Simulation summary

When AgAu₂PdCa₄ (11-20) (R-3m, No. 166) (5.0 Å thick film) is calculated with DFT-PBEsol (remark: doubtful), the work function is 2.58 eV. We ran DFT (r2SCAN) on AlAg₄Sc₅ (110) (P4/mmm, No. 123) (4.8 Å thick film) and found that its computed band-gap energy is 0.00 eV.